Simulation summary

With rev-vdW-DF2, we obtain for CCO(a) → C2(a) + O(a) on the Rh(100) facet (remark: this method missed its lab check) a forward barrier Ea,fwd, referenced to the adsorbed reactant of 2.53 eV.
Calculations on the band of the rock of CH3 bonded to Si (mixed with the antisymmetric Si-C stretch of CH3 bonded to Si; the 3rd highest in wavenumber of 3 such; one mode per cell) at the reacting site before the step O-H* + O-SiMe2(NMe2)* → (O)2SiMe2* + HNMe2 (earlier: SiMe2(NMe2)2 binds at O-H and loses NMe2 as HNMe2) on amorphous InGaZnO4 with 6.9 OH/nm² (simulation cell of 1.2 nm²) with rev-vdW-DF2 (remark: such values missed their lab check in r2SCAN+rVV10; one small patch, and a learned potential made the glass) yield a harmonic normal-mode frequency of 676 cm-1.
With finite-field PBEsol, we obtain for those unreacted Si-H bonds that were held in place (14 per cell) around the step BH3(g) + H* → BH2* + H2(g) (at a surface Ge atom next to Si) on Si(001)-2x1 with a chemisorbed H layer (simulation cell of 2.4 nm²) (remark: not checked against measurements; the product may have lower forms; each bond is taken as a local mode) a summed IR stretch intensity (after the step, E ⊥ surface) of 173 km/mol.
With LAK on r²SCAN geometries, we obtain for GaAlAs2 (P-4m2) with a substitutional Mg concentration of 6.8×10²⁰/cm³ (6.25% of Ga lattice sites) (ordered alloy supercell, periodic charge-neutral doping, pristine r2SCAN lattice constants, SOC not included) (remark: the same calculation in HSE06 missed its lab check) a theoretical energy gap change due to doping, between the band edges of host character of 0.004 eV.
With r²SCAN ΔSCF, we obtain for the P_S-C_S complex in 2H-MoS2 (2H polytype, at the measured lattice, charge -1, atom: Mo with 1 C at 2.01 Å, 4 S at 2.38 to 2.39 Å and 1 P at 2.43 Å, 2.0 Å from the defect) (remark: such values missed their lab check, which had only other elements) a Mo 3d core-level binding energy shift from the defect-free crystal of -0.83 eV, an initial-state component of the molybdenum 3d XPS chemical shift, referenced to the defect-free host of -0.86 eV and a screening contribution to the Mo 3d binding-energy shift with respect to the pristine crystal of 0.03 eV.
Calculations on HfO2 (Pbcn, SG 60) with neodymium at 6.25% of cation sites, charge neutrality being kept by oxygen vacancies at 1.56% of oxygen sites (εxx = εyy = +2% referred to the polar phase's (111) plane, this phase's own lowest-energy orientation, one SQS realization, Hf30Nd2O63) with HSE06 on r²SCAN+rVV10 geometries (remark: not checked against measurements; 4f levels left out) yield a theoretical Eg (counting any defect levels) of 5.02 eV.
Calculations on the Be_Al-B_Al complex in AlN (charge 0, spin 1/2, about C1 symmetry, nucleus: Be with 3 N at 1.70 to 1.71 Å, part of the defect, 2.74 Å from the atom with the most spin) with DFT-HSE06 yield an isotropic hyperfine coupling constant for ⁹Be of 1.10 MHz, a ⁹Be anisotropic hyperfine parameter b (A∥ = a + 2b) of -0.53 MHz, a ⁹Be nuclear quadrupolar coupling constant CQ of 2.13 MHz, a η_EFG of 0.03, a net spin within the atom's Voronoi cell of 0.008 electrons and a l = 0 projected spin population in the atom's PAW sphere of -0.001 electrons.
With r²SCAN+rVV10, we obtain for the point defect Ca_Sb in stibnite (Sb2S3) (substitutional on Wyckoff letter c (multiplicity 4), sulfur coordination number 6, mean neighbour distance 2.84 Å) a Bader charge on Ca for defect charge state q = +1 of 1.53 e and a Bader charge on Ca for defect charge state q = -1 of 1.53 e.
With DFT-r2SCAN, we obtain for interstitially incorporated Pt in amorphous Si2N2O (total cell charge -1, mean over cells of the lowest-energy site) (remark: a learned potential made the glass) a QB(Pt) of -0.78 e and a net spin moment of 1 μB.
Calculations on an O atom (bonded to 1 In and 3 Zn; 2.64 Å from the defect) at an O vacancy with two H 4.1 and 4.2 Å away (charge 0; as two H on metals; the missing O was bonded to 4 In; the metals nearest to the vacant site are In at 2.3 Å, In at 2.6 Å, In at 2.6 Å, In at 2.8 Å and Zn at 3.0 Å) in amorphous indium zinc oxide with an atomic In:Zn ratio of 1:2 with DFT-r2SCAN (remark: not checked against measurements; a learned potential made the glass; with the core hole its sign may differ) yield an initial-state O 1s binding energy relative to the average for oxygen in the defect-free film of 0.03 eV and an initial-state contribution to the O 1s binding energy shift, referenced to the same atom with no defect present of -0.24 eV.
With DFT (LDA), we obtain for polar orthorhombic (Pca21) Hf0.5Zr0.5O2 with La on 6.25% of the cation sites and Ta on 6.25% of the cation sites (Hf14Zr14La2Ta2O64 SQS (one configuration), (001) film, in-plane strain +2% biaxial, single domain, long axis labelled 1, polarization axis labelled 3 with its sense taken from the fluorite parent) (remark: not checked against measurements) an elastic stiffness coefficient c44 (Voigt notation) of 82 GPa, an elastic stiffness coefficient c55 (Voigt notation) of 72 GPa and an elastic stiffness coefficient c66 (Voigt notation) of 104 GPa.
With r²SCAN on r²SCAN+rVV10 geometries, we obtain for the reaction Mg-O + NH3 → Mg-NH2 + H-O of one molecule with one Mg-O bond in CaMgSi2O6 with an amorphous structure (representative site with a 1.99 Å Mg–O bond, target Mg bound to 5 O, leaving O bound to 1 Si, 1 Mg and 1 Ca inclined at 101° and 114° to the bond) (remark: barely checked against measurements; a learned potential made the glass; other bonds change too; probably about 0.2 eV too low, to judge by coupled cluster on molecules; the search is unsure in glasses with a metal; the product is barely a minimum) a TS energy (relative to the isolated molecule and bare glass) of 2.12 eV.
Calculations on the Nb_Hf-Ba_Hf complex in monoclinic HfO2 (space group P2_1/c) (charge 0, spin 1/2, about C1 symmetry, nucleus: O with 3 Hf at 2.05 to 2.12 Å, 2.66 Å from the atom with the most spin) with DFT-HSE06 (remark: this charge is never the stable one) yield a ¹⁷O A-tensor eigenvalue of smallest magnitude of -2.00 MHz, a principal component of A(¹⁷O) with the second-largest magnitude of -2.13 MHz, a ¹⁷O HFC principal value Aii (greatest in magnitude) of -14.1 MHz and a core correction A1c to the ¹⁷O Fermi-contact hyperfine coupling of 3.15 MHz.
With HISS, we obtain for an N dangling bond bonded to two Si near the interface between nitridated SiO2 and Si0.75Ge0.25(110) coherently strained to Si (0.3 Å into the amorphous SiO2 from interface 2, total charge 0, reaction: N-H + H′2 → N-H′ + HH′) (remark: one path at one site in one model; the same calculation in HSE06 missed its lab check) a forward barrier height of 3.36 eV, a back-reaction barrier, Eb,rev of 3.36 eV and an EFS − EIS of 0.00 eV.
Calculations on an O atom (of a hydroxyl; neighbours Zn at 1.98 Å (which has 4 O), In at 2.24 Å (6 O), In at 2.39 Å (6 O); H at 0.968 Å; 0.97 Å from the defect) at interstitial H (charge -1; as a hydroxyl; nearest metals Zn at 2.4 Å, In at 2.6 Å, In at 2.7 Å, Ga at 2.9 Å and Zn at 2.9 Å) in amorphous In-Ga-Zn-O (In:Ga:Zn = 1:1:2) with r²SCAN ΔSCF (remark: a learned potential made the glass; it may ionize in a larger cell; metals trap two of the electrons, and in HSE06 such forms are almost never as stable as charge +1; includes a lasting rearrangement of the glass; without the cell's charged background, about 0.2 eV higher per unit of positive charge) yield an O 1s core-level shift (CLS) from the mean O binding energy in the pristine film of 1.55 eV.
With r²SCAN with HSE06 band edges, we obtain for the point defect Ge_In in cubic ordered In0.25Al0.75P (space group P-43m) (ordered alloy) (remark: a further charge may be stable; this method missed its lab check) a most positive thermodynamically stable charge state of 1 e and a lowest stable charge state of 0.00 e.
Calculations on an ordered monolayer of the thiol C6H6S (R-SH → RS* + H*, R = phenyl, H* on a surface anion) on bare tetragonal SrTiO3(001), TiO2-ended with optB88-vdW on rev-vdW-DF2 geometries (remark: not checked against measurements; a small difference, which magnifies errors; at one density or more, not every molecule is bonded to the surface; at one density or more, protons moved, so the layer isn't quite the equation's product) yield a ΔE per added molecule (3.30 → 4.95 molecules/nm², ΔE < 0 favorable) of -0.9 eV.
Calculations on a neutral As atom on N's site in clean (0001) face of AlN in the (2×2) aluminum-adatom phase (simulation cell of area 1.00 nm²) with r²SCAN+rVV10 (remark: includes a rearrangement of the surface) yield a change in the cell's outward dipole (with As in the second atomic layer, from the slab with As in the sixth atomic layer) of 0.09 e Å and a change in the cell's outward dipole (with As in the fourth atomic layer, from the slab with As in the sixth atomic layer) of -0.09 e Å.
Calculations on an O vacancy near the interface of HfO2 on Si(001) (1.0 Å into the amorphous HfO2 from interface 2, the lower (001) face of Si against HfO2, total charge 0, reaction: the O vacancy + H2 → 2 H on its cations) with DFT-HSE06 (remark: one path at one site in one model; the H2 is bound to the site; may include a change elsewhere in the stack; not checked against measurements) yield a forward barrier height of 0.08 eV, a back-reaction barrier, Eb,rev of 1.35 eV and an EFS − EIS of -1.27 eV.
Calculations on a surface W atom (bonded to 10 W, and to Cl of the adsorbate; 0.1 Å above the adsorbate-free surface's top heavy atom; one of 4 alike) beside intact adsorbed TaCl5 on pristine W(110) (at a coverage of 0.88/nm²) with r²SCAN ΔSCF on r²SCAN+rVV10 geometries (remark: its lab check passed, but had no case like this; partly dissociated, with a bond stretched by over 18%; at best metastable, as a reacted form is lower) yield a W 4f7/2 core-level binding energy relative to EF (calibrated against one experimental peak) of 31.28 eV, a XPS chemical shift of W 4f7/2 from the substrate component of -0.12 eV, an initial-state part of BE(W 4f7/2) − BE(substrate W 4f7/2) of 0.03 eV and a final-state (screening) contribution to the W 4f7/2 binding energy shift from the substrate line of -0.15 eV.
With ωB97M-V/SMD//B3LYP-D4, we obtain for Hf–O bond cleavage by HCl in the hafnium silicate cluster model HfF3-OSi(OH)3 in aqueous solution (3 additional explicit water molecules, 1 M preassociated etchant, incoming ligand binds to the metal first) (remark: this method missed its lab check; the metal has fewer neighbors than in many solids, so may react far more easily than its film; the metal may hold too few waters; ωB97M-V's barriers on metals are below measured ones; forms with a further bridge, which can be much lower, were left out) a largest free energy barrier at 25 °C measured from the reactants or any preceding minimum of 39.1 kJ mol⁻¹ and a decadic logarithm of the Eyring–Polanyi rate per bond in s⁻¹ at 25 °C with the pre-formed etchant complex at 1 mol dm⁻³ of 5.9.
Calculations on the reaction Si-Si + H2S → Si-SH + H-Si of one molecule with one Si-Si bond in silicon (amorphous, hydrogenated, 10 at.% H, cell formula H12Si108) (at one 2.45 Å bond picked for a low product, with the attacked Si bonded to 1 H and 3 Si, and the leaving Si to 4 Si at angles of 109°, 119° and 122° to the bond) with r²SCAN+rVV10 (remark: barely checked against measurements; a learned potential made the glass; other bonds change too; some cells of the glass have a lower form; probably about 0.2 eV too low, to judge by coupled cluster on molecules) yield a TS energy (relative to the isolated molecule and bare glass) of 1.19 eV.
Calculations on a Si dangling bond (backed by two Si and one Ge) near the interface of HfO2/SiO2 on Si0.75Ge0.25(001) strained to Si (0.4 Å into the Si0.75Ge0.25 from interface 1, the upper (001) face of Si0.75Ge0.25 against SiO2, total charge 0, reaction: Si• + HCl → Si-Cl + H) with r²SCAN+rVV10 (remark: one path at one site in one model; the released atom ends up bonded, not free; an end point may not be fully relaxed; not checked against measurements) yield an initial-state energy relative to the isolated neutral dangling bond and gas-phase HCl of -0.90 eV and a transition-state energy, ETS, with the bare neutral dangling bond and HCl in the gas phase as the energy zero of 0.35 eV.
Calculations on the reaction NiH* + F* + SiH4(g) → NiH2* + SiH3F(g) at a top Ni atom (originally bonded to 5 F) on NiF2(110) surface (cell area 1.20 nm²) with r²SCAN+rVV10 (remark: not checked against measurements) yield a reaction energy for uptake of the ligand of 0.20 eV.